Ti substituting for one Ni atom at a depth of 4.0 Å in Ni/Si-terminated NiSi(111), axes chosen so that b < a < c
functional: rev-vdW-DF2
height h of Ti above the top atoms of the bare surface: -3.78 Å
Δr(Ti) relative to the lattice site: 0.30 Å
d_min(Ti–Si): 2.43 Å
d_min(Ti–Ni): 2.64 Å
net charge on titanium (Bader partitioning): 1.08 e
maximum host-atom displacement: 0.28 Å

one titanium atom incorporated on the molybdenum sublattice of tetragonal MoSi2 at 3.1 Å below the silicon-terminated (112) face
functional: rev-vdW-DF2
height h of Ti above the top atoms of the bare surface: -2.99 Å
Δr(Ti) relative to the lattice site: 0.08 Å
d_min(Ti–Si): 2.61 Å
d_min(Ti–Mo): 3.12 Å
net charge on titanium (Bader partitioning): 1.08 e
maximum host-atom displacement: 0.25 Å